{"formula": "AsBO3Sr3", "sg": "P6_3/mmc", "case": "temp. 300 K", "xc": "r2SCAN meta-GGA", "median MFP of heat-carrying phonons [nm]": 22, "median vg of heat-carrying phonons [km/s]": 2.5, "median lifetime of heat-carrying phonons [ps]": 8.9}
{"formula": "FeInMgO4", "sg": "Imma", "case": "temp. 600 K", "xc": "r2SCAN+U", "median MFP of heat-carrying phonons [nm]": 59, "median vg of heat-carrying phonons [km/s]": 3.6, "median lifetime of heat-carrying phonons [ps]": 15}
{"formula": "BrCLaN2", "sg": "P2_1/m", "case": "temp. 300 K", "xc": "r2SCAN meta-GGA", "median MFP of heat-carrying phonons [nm]": 19, "median vg of heat-carrying phonons [km/s]": 2.4, "median lifetime of heat-carrying phonons [ps]": 7.8}
{"formula": "Ge2O6Ti", "sg": "C2/c", "case": "temp. 300 K", "xc": "r2SCAN meta-GGA", "median MFP of heat-carrying phonons [nm]": 6.4, "median vg of heat-carrying phonons [km/s]": 2.8, "median lifetime of heat-carrying phonons [ps]": 2.8}
{"formula": "BaCuFeO5Y", "sg": "P4mm", "case": "temp. 600 K", "xc": "r2SCAN+U", "median MFP of heat-carrying phonons [nm]": 5.7, "median vg of heat-carrying phonons [km/s]": 2.8, "median lifetime of heat-carrying phonons [ps]": 2.6}
{"formula": "BO4ScSr", "sg": "Pnma", "case": "temp. 300 K", "xc": "r2SCAN meta-GGA", "median MFP of heat-carrying phonons [nm]": 21, "median vg of heat-carrying phonons [km/s]": 3.1, "median lifetime of heat-carrying phonons [ps]": 6.9}
{"formula": "ordered Sc0.25Ga0.75N", "sg": "Cm", "case": "temp. 300 K", "xc": "r2SCAN meta-GGA", "median MFP of heat-carrying phonons [nm]": 160, "median vg of heat-carrying phonons [km/s]": 3.6, "median lifetime of heat-carrying phonons [ps]": 42}
{"formula": "O6Ti2V", "sg": "Pnnm", "case": "temp. 300 K", "xc": "r2SCAN+U", "median MFP of heat-carrying phonons [nm]": 29, "median vg of heat-carrying phonons [km/s]": 3.9, "median lifetime of heat-carrying phonons [ps]": 6.5}
{"formula": "B3Ru2", "sg": "P6_3/mmc", "case": "temp. 600 K", "xc": "r2SCAN meta-GGA", "median MFP of heat-carrying phonons [nm]": 50, "median vg of heat-carrying phonons [km/s]": 3.8, "median lifetime of heat-carrying phonons [ps]": 13}
{"formula": "Ba2Cl7Gd", "sg": "P2_1/c", "case": "temp. 300 K", "xc": "r2SCAN+rVV10", "median MFP of heat-carrying phonons [nm]": 12, "median vg of heat-carrying phonons [km/s]": 1.8, "median lifetime of heat-carrying phonons [ps]": 5.3}
{"formula": "CeS3Sc", "sg": "Pnma", "case": "temp. 300 K", "xc": "r2SCAN meta-GGA", "median MFP of heat-carrying phonons [nm]": 29, "median vg of heat-carrying phonons [km/s]": 2.4, "median lifetime of heat-carrying phonons [ps]": 10}
{"formula": "ordered W0.5Mo0.5Se1.5S0.5", "sg": "P3m1", "case": "temp. 300 K", "xc": "r2SCAN+rVV10", "median MFP of heat-carrying phonons [nm]": 200, "median vg of heat-carrying phonons [km/s]": 2.8, "median lifetime of heat-carrying phonons [ps]": 53}